DFT results

ordered NaCdGe0.5Sn0.5 in P-6m2, fixed Na2Zn2GeSn cell; DFT (r2SCAN); mean nearest-neighbour distance 2.792 Å; mean bond length between the Cd site and its 3 nearest neighbours 2.627 Å